| formula | symmetry | functional | result |
|---|---|---|---|
| LiAg2SbS4 | Pmn21 | r2SCAN | mass density 4.17 g/cm^3; energy relative to competing phases 8 meV/atom; cohesive energy 3.16 eV atom⁻¹ |
| Sr8Zr2Ta19Fe19Co2Sb21S8 | P3m1 | r2SCAN | mass density 9.02 g/cm^3; energy relative to competing phases 27 meV/atom |
| Sc2SbTe | P63/mmc | r2SCAN+rVV10 | mass density 5.58 g/cm^3; energy relative to competing phases -15 meV/atom; cohesive energy 4.72 eV atom⁻¹; D(E_F) 0.61 per eV per atom |
| CaHf3B8 | P6/mmm | r2SCAN | mass density 8.80 g/cm^3; energy relative to competing phases 28 meV/atom; cohesive energy 6.78 eV atom⁻¹; D(E_F) 0.15 per eV per atom |
| RuGa3 | P42/mnm | r2SCAN | mass density 7.34 g/cm^3; energy relative to competing phases -69 meV/atom; cohesive energy 4.10 eV atom⁻¹ |
| YMg2Si2 | P4/mmm | r2SCAN | mass density 3.19 g/cm^3; energy relative to competing phases 64 meV/atom; cohesive energy 3.80 eV atom⁻¹; D(E_F) 0.31 per eV per atom |
| Zn3(CN2)2(OH)F | Imm2 | r2SCAN+rVV10 | mass density 3.40 g/cm^3; cohesive energy 4.49 eV atom⁻¹ |
| Na2Cd3SnO6 | P3112 | r2SCAN | mass density 6.55 g/cm^3; energy relative to competing phases 4 meV/atom; cohesive energy 3.73 eV atom⁻¹ |
| InSn2SbO8 | Immm | r2SCAN | mass density 6.84 g/cm^3; energy relative to competing phases 22 meV/atom; cohesive energy 4.62 eV atom⁻¹ |
| KIn2O3 | I4/mmm | r2SCAN | mass density 4.96 g/cm^3; energy relative to competing phases 95 meV/atom; cohesive energy 3.99 eV atom⁻¹ |
| Ca6Sn2NF | Fm-3m | r2SCAN | mass density 3.63 g/cm^3; energy relative to competing phases -46 meV/atom; cohesive energy 3.91 eV atom⁻¹ |
| TiTa4N6 | P6322 | r2SCAN | mass density 11.95 g/cm^3; energy relative to competing phases -25 meV/atom; cohesive energy 7.40 eV atom⁻¹; D(E_F) 0.07 per eV per atom |
| HgCdGeS4 | I-4 | r2SCAN+rVV10 | mass density 5.24 g/cm^3; energy relative to competing phases 7 meV/atom; cohesive energy 3.10 eV atom⁻¹ |
| Sc3Os3Ge2Si | P-62m | r2SCAN | mass density 10.34 g/cm^3; energy relative to competing phases -82 meV/atom; cohesive energy 6.27 eV atom⁻¹; D(E_F) 0.18 per eV per atom |
| Ba2Sr4PbFe4O10Br6 | P-4m2 | r2SCAN+U | mass density 5.19 g/cm^3; energy relative to competing phases 41 meV/atom |
| Pb2Be4O7 | P63mc | r2SCAN | mass density 7.38 g/cm^3; energy relative to competing phases 32 meV/atom; cohesive energy 5.36 eV atom⁻¹ |